First-principles data

According to DFT-r2SCAN, orthorhombic Zr3Ti3Mn2CoPd3 (Cmm2, #35) has a density of 8.013 g/cc, a mean NN distance of 2.611 angstrom, a lattice constant a of 4.250 angstrom, a b lattice parameter of 12.73 angstrom, a unit-cell edge length c of 6.932 angstrom and an average distance from Co to its 4 nearest neighbors of 2.502 angstrom. According to DFT-HSE06, BeAg2SiO4 (I-4) has a theoretical Eg (direct) of 3.082 eV.